## carbon [No. 227], O_C–Mg_C complex, charge +2, spin 1, about C3v symmetry, nucleus: C with 3 C at 1.48 to 1.49 Å and 1 Mg at 1.87 Å, with the most spin, mean of 3 alike
HSE06 results
carbon-13 contact hyperfine coupling: 30.6 MHz
dipolar part of the ¹³C hyperfine interaction, (A∥ − A_iso)/2: 24.9 MHz
atomic spin population (Voronoi partitioning): 0.402 electrons
atomic s spin population ρ_s (PAW sphere): 0.017 electrons
N_p↑ − N_p↓ in the atom's PAW sphere: 0.268 electrons

## 4H-silicon carbide [No. 186], Sc_Si–F_C complex, 4H polytype, charge -1, spin 1/2, on the hexagonal site of Si and the quasi-cubic site of C, about Cs symmetry, nucleus: C with 4 Si at 1.84 to 1.90 Å, 3.55 Å from the atom with the most spin, mean of 2 alike
PBEsol on HSE06 geometries results
carbon-13 contact hyperfine coupling: 8.63 MHz
dipolar part of the ¹³C hyperfine interaction, (A∥ − A_iso)/2: 2.30 MHz
atomic spin population (Voronoi partitioning): 0.025 electrons